Task: estimate the GGA-PBEsol result for BiSi2NbO8 in I-4m2 (+0.75% uniaxial strain along [001]).
Answer: directionally averaged hole effective mass (harmonic mean) 0.534 m₀, strain energy per atom 0.727 meV/atom and longitudinal stress in uniaxial tension (+) or compression (−) 2.632 GPa

Task: estimate the GGA-PBE result for In2Ga3AlN6 in Cm, monoclinic.
Answer: directionally averaged hole effective mass (harmonic mean) 0.344 m₀

Task: estimate the r²SCAN result for scheelite-type AgTcO4 (at a pressure of 3 GPa).
Answer: directionally averaged hole effective mass (harmonic mean) 1.923 m₀

Task: estimate the GFN1-xTB (tight binding) result for ordered W0.5Mo0.5S2 in R3m, rhombohedral (uniaxially strained by -1.5% along [1-100]) (remark: doubtful: it relaxed to a cell whose proportions differ from the given one's by over 8%).
Answer: directionally averaged hole effective mass (harmonic mean) 0.687 m₀, strain energy per atom 2.147 meV/atom and longitudinal stress in uniaxial tension (+) or compression (−) -2.673 GPa

Task: estimate the GGA-PBEsol result for ordered Ge1.5Si1.5N4 in C2, monoclinic (uniaxially strained by -4.5% along [001]) (remark: doubtful).
Answer: directionally averaged hole effective mass (harmonic mean) 1.317 m₀

Q: What does LDA give for ordered Hf0.25Zr0.75O2 in C2/m, monoclinic (at a pressure of 4 GPa) (remark: doubtful)?
A: The directionally averaged hole effective mass (harmonic mean) is 0.700 m₀.

Task: estimate the GGA-PBEsol result for ordered Cd0.6Hg0.2Zn0.2Te in Cm, monoclinic.
Answer: directionally averaged hole effective mass (harmonic mean) 0.093 m₀, Voigt–Reuss–Hill shear modulus 15.62 GPa, Hill Young's modulus EH 41.79 GPa, Poisson's ratio (Voigt–Reuss–Hill average) 0.338 and isotropic aggregate VP 3.187 km/s

Task: estimate the rSCAN result for Al4P3As in I-42m (-0.5% biaxial strain in the (001) plane).
Answer: directionally averaged hole effective mass (harmonic mean) 0.358 m₀, strain energy per atom 0.478 meV/atom and ⟨σ∥⟩ (tension positive) -0.685 GPa